DFT results

Nb3Mo3AgAl [R3], Re substituting for Mo, 16.7% Re
functional: GGA-PBEsol
density of states N(E) averaged over approximately EF ± 0.4 eV: 0.962 states/eV per atom